Simulation summary

Within GGA-PBEsol, Ga substituting for Zn in Sr4Zn2AlSi5 (P-6m2) (1 in 6) (remark: doubtful: the cells may differ in a second way, such as a distortion that only some of them made, so their differences needn't come from the stated change) is found to have an energy of substitution of -0.4 eV. A Mn atom occupying a Ta lattice site (site 1 of 4) in Ta8Nb2C5 (#2) (1/16 substitution) was studied in HSE, where its energy of substitution equals 2.2 eV. Within GGA-PBEsol, As substituting for O (site 1 of 3) in NaH3N2C2O3 (P21/m) (1 in 12) is found to have an energy of substitution of 4.2 eV. A Ga atom occupying a Ge lattice site in CrCoGe (#194) (1/12 substitution) was studied in r²SCAN (remark: doubtful), where its energy of substitution equals 0.1 eV. Within r²SCAN, a Hg atom occupying an Au lattice site in Y6AuAg5 (#10) (1/4 substitution) is found to have an energy of substitution of 0.7 eV. P substituting for O (1-fold site) in α-V2O5 (Pmmn) (1 in 20) was studied in HSE (remark: doubtful: it includes the strain energy of another functional's geometry), where its energy of substitution equals 0.4 eV. Within rMS-RPBEl, a Hf atom occupying a W lattice site (site 2 of 3) in NbW6Mo (#65) (1/24 substitution) (remark: doubtful: it includes the strain energy of another functional's geometry) is found to have an energy of substitution of 0.1 eV. Within HSE, a Ga atom occupying a Ge lattice site (next to 3 Ge, 5 Mo and 2 Si) in Mo3Ge4Si2 (#12) (1/12 substitution) is found to have an energy of substitution of 0.0 eV.